Computed values

BaSrNiAsO6 (space group F-43m), neutral Ba-site vacancy, cell size N_atoms = 40; DFT-PBE (remark: doubtful); density of states N(E) averaged over approximately EF ± 0.4 eV: 0.582 states/eV per atom
Na4PtO4 (space group I4/m); DFT-PBEsol (remark: doubtful: a missing or small moment may come from starting with too little spin, or none); density of states N(E) averaged over approximately EF ± 0.4 eV: 0.723 states/eV per atom
silver aluminum telluride (AgAlTe2) (space group R3m); DFT-PBE; density of states N(E) averaged over approximately EF ± 0.4 eV: 0.192 states/eV per atom
Pt3Zn3Ge2 (space group Pm), In at the Zn position (next to 5 Pt and 1 Zn), sublattice concentration 1/12; DFT-PBEsol; density of states N(E) averaged over approximately EF ± 0.4 eV: 0.307 states/eV per atom
Hf3Zr2N5 (space group R-3m); r²SCAN+SOC; density of states N(E) averaged over approximately EF ± 0.4 eV: 0.317 states/eV per atom
TiIrO4 (space group Cmmm), neutral antisite Ir on the Ti sublattice, cell size N_atoms = 24; DFT-PBE; density of states N(E) averaged over approximately EF ± 0.4 eV: 0.369 states/eV per atom
D022 vanadium trialuminide (space group I4/mmm), Ta at the vanadium position, 11.1% Ta-doped; DFT (r2SCAN); density of states N(E) averaged over approximately EF ± 0.4 eV: 0.197 states/eV per atom
MgSc (space group R-3m), neutral Mg self-interstitial, cell size N_atoms = 32; DFT (LDA); density of states N(E) averaged over approximately EF ± 0.4 eV: 1.050 states/eV per atom
Ti3Ta3Al2C4 (space group P3m1); DFT (r2SCAN); density of states N(E) averaged over approximately EF ± 0.4 eV: 0.329 states/eV per atom
LiCoAs (space group P4/nmm), neutral Li-site vacancy, cell size N_atoms = 24; DFT (r2SCAN); density of states N(E) averaged over approximately EF ± 0.4 eV: 0.619 states/eV per atom
HfZr2N3 (space group P-3m1), C at the N position (next to 6 Zr), 8.33% C-doped; DFT (r2SCAN); density of states N(E) averaged over approximately EF ± 0.4 eV: 0.290 states/eV per atom
alpha-yttrium trialuminide; LAK; density of states N(E) averaged over approximately EF ± 0.4 eV: 0.305 states/eV per atom
Ni3InBi (space group P-6m2); DFT (LDA); density of states N(E) averaged over approximately EF ± 0.4 eV: 0.716 states/eV per atom
Be2Si2As3P (space group Pm); rVV10; density of states N(E) averaged over approximately EF ± 0.4 eV: 0.076 states/eV per atom
TiPt3Si4 (space group Pm), Ge at the Si position (site 1 of 4), sublattice concentration 1/16; DFT-PBE; density of states N(E) averaged over approximately EF ± 0.4 eV: 0.506 states/eV per atom
Be12Ti (space group C2/m), neutral Be-site vacancy (12-fold site), cell size N_atoms = 26; DFT-PBEsol; density of states N(E) averaged over approximately EF ± 0.4 eV: 0.223 states/eV per atom